compound & symmetry & system & method & remark & result \\
\hline
wurtzite GaN & P63mc & Fe on Ga's site next to Zn on Ga's site, charge -1, spin 5/2, about Cs symmetry, nucleus: Fe with 4 N at 1.92 to 1.98 Å, part of the defect and with the most spin & DD-PBE0 on HSE06 geometries & - & spin density integrated over the atom's Voronoi cell 4.054 electrons \\
monoclinic HfO$_2$ & - & Nb$_{\mathrm{Hf}}$-La$_{\mathrm{Hf}}$ complex, charge +2, spin 1, about C1 symmetry, nucleus: Hf with 7 O at 2.02 to 2.51 Å, 6.39 Å from the atom with the most spin & r2SCAN on HSE06 geometries & - & spin density integrated over the atom's Voronoi cell -0.012 electrons \\
zinc-blende InP & F$\bar{4}$3m, #216 & Cd$_{\mathrm{In}}$-C$_{\mathrm{P}}$ complex, charge -1, spin 1/2, about C3v symmetry, nucleus: In with 4 P at 2.55 to 2.56 Å, 4.68 Å from the atom with the most spin, mean of 3 alike & r2SCAN on HSE06 geometries & - & spin density integrated over the atom's Voronoi cell -0.001 electrons \\
beta-Si$_3$N$_4$ & - & Nb$_{\mathrm{Si}}$ defect, charge -1, spin 1, about Cs symmetry, nucleus: Si with 4 N at 1.66 to 1.76 Å, 3.03 Å from the atom with the most spin, mean of 2 alike & PBEsol on HSE06 geometries & - & spin density integrated over the atom's Voronoi cell 0.024 electrons \\
4H-SiC & - & P$_{\mathrm{C}}$-B$_{\mathrm{C}}$ complex, 4H polytype, charge +1, spin 1/2, on the quasi-cubic site of C and the quasi-cubic site of C, about C1 symmetry, nucleus: P with 4 Si at 2.15 to 2.17 Å, part of the defect, 3.02 Å from the atom with the most spin & HSE & - & spin density integrated over the atom's Voronoi cell 0.085 electrons; s-orbital spin population in the atom's PAW sphere 0.005 electrons; N$_p$↑ − N$_p$↓ in the atom's PAW sphere 0.056 electrons; integrated d spin density inside the atomic PAW sphere 0.003 electrons \\
zincite (ZnO) & - & Li$_{\mathrm{Zn}}$-Cu$_{\mathrm{Zn}}$ complex, charge 0, spin 1, about Cs symmetry, nucleus: Cu with 4 O at 1.85 to 1.92 Å, part of the defect and with the most spin & HSE & - & spin density integrated over the atom's Voronoi cell 1.003 electrons; s-orbital spin population in the atom's PAW sphere -0.008 electrons; N$_p$↑ − N$_p$↓ in the atom's PAW sphere 0.018 electrons; integrated d spin density inside the atomic PAW sphere 0.974 electrons \\
ordered Hf$_{0.5}$Zr$_{0.5}$O$_2$ & Pc, #7 & W$_{\mathrm{Hf}}$-Sr$_{\mathrm{Hf}}$ complex, polar orthorhombic phase, Hf and Zr in alternate (001) planes, charge -2, spin 1, about C1 symmetry, nucleus: Zr with 7 O at 2.04 to 2.25 Å, 3.43 Å from the atom with the most spin & HSE & - & spin density integrated over the atom's Voronoi cell 0.005 electrons; s-orbital spin population in the atom's PAW sphere 0.002 electrons; integrated d spin density inside the atomic PAW sphere 0.003 electrons \\
diamond cubic Si & Fd$\bar{3}$m, #227 & Cu$_{\mathrm{i}}$-Sn$_{\mathrm{Si}}$ complex, charge 0, spin 1/2, about C2v symmetry, nucleus: Sn with 4 Si at 2.53 to 2.59 Å and 1 Cu at 2.77 Å, part of the defect, 2.77 Å from the atom with the most spin & r2SCAN on HSE06 geometries & probably depends on the cell's size & spin density integrated over the atom's Voronoi cell 0.007 electrons \\